Y2ScPt7P3 [I-4m2]
functional: r2SCAN meta-GGA
electrons per atom (filled shells, Y 4d): 2.1
band centre from the Fermi level (filled shells, Y 4d): -3.68 eV
electrons per atom (filled shells, Sc 3d): 1.8
band centre from the Fermi level (filled shells, Sc 3d): -3.58 eV
electrons per atom (filled shells, Pt 5d): 8.9
band centre from the Fermi level (filled shells, Pt 5d): -4.19 eV

Rb2Ta3S6 [Cmc2_1]
functional: r2SCAN meta-GGA
electrons per atom (filled shells, Rb 4p): 6.0
band centre from the Fermi level (filled shells, Rb 4p): -12.40 eV
electrons per atom (filled shells, Ta 5d): 3.9
electrons per atom (filled shells, S 3p): 4.6
band centre from the Fermi level (filled shells, S 3p): -3.95 eV

RbBiHgF6 [P312]
functional: r2SCAN meta-GGA
electrons per atom (filled shells, Hg 5d): 9.9
band centre from the valence band top (filled shells, Hg 5d): -4.10 eV
electrons per atom (filled shells, F 2p): 5.7
band centre from the valence band top (filled shells, F 2p): -2.58 eV

C17H12Cl2N2O2Pb [P-1]
functional: r2SCAN+rVV10
electrons per atom (filled shells, Cl 3p): 5.3
band centre from the valence band top (filled shells, Cl 3p): -2.07 eV